Within r²SCAN, the intermetallic MgPd2Ga (110) surface [Fm-3m] (t_film = 4.4 Å) is found to have a surface energy γ of 1.10 J/m².

The (11-20) surface plane of scandium indium tin carbide (Sc4InSnC2) [P-6m2] (t_film = 5.0 Å) was studied in PBEsol, where its surface energy γ equals 1.62 J/m².

Within HSE06, the (110) surface of Hf4O [Fdd2] (14.9 Å film) (remark: doubtful: it includes the strain energy of another functional's geometry) is found to have a surface energy γ of 2.27 J/m².

Within LDA, the (10-10) surface plane of dimagnesium silicide (Mg2Si) [P-62m] (t_film = 6.1 Å) (remark: doubtful: it includes the strain energy of another functional's geometry) is found to have a surface energy γ of 1.02 J/m².

The (10-10) surface plane of titanium tin antimonide (Ti6SnSb2) [P-62m] (t_film = 18.6 Å) was studied in LDA (remark: doubtful: it includes the strain energy of another functional's geometry), where its surface energy γ equals 1.84 J/m².

The (110) surface plane of francium nickel chloride (Fr2NiCl6) [Fm-3m] (t_film = 14.5 Å) was studied in r2SCAN+rVV10, where its surface energy γ equals 0.22 J/m².

Within r²SCAN, the (010) surface plane of cesium silver sulfide (CsAgS3) [C2/c] (t_film = 12.9 Å) is found to have a surface energy γ of 0.21 J/m².

Within PBEsol, the (010) surface plane of thorium zirconium titanium oxide (ThZrTiO6) [Cm] (t_film = 5.8 Å) is found to have a surface energy γ of 1.04 J/m².